Simulation summary

The (100) surface plane of matlockite-type BaFI (9.2 Å thick film) was studied in DFT-PBEsol, where its ionization potential equals 5.23 eV.

Within rev-vdW-DF2, an isolated sheet of ordered Sn$_{0.5}$Ge$_{0.5}$Se in P2$_{1}$/m, monoclinic (1 monolayer) is found to have an ionization potential of 4.93 eV.

The (11-20) surface of LiVOS in R3m (4.4 Å film) was studied in DFT-PBEsol (remark: doubtful: the cells may differ in a second way, such as a distortion that only some of them made, so their differences needn't come from the stated change), where its ionization potential equals 3.90 eV.

The (010) surface plane of CdBiS$_{2}$Br in C2/m, monoclinic (8.0 Å thick film) was studied in DFT (LDA), where its ionization potential equals 6.27 eV.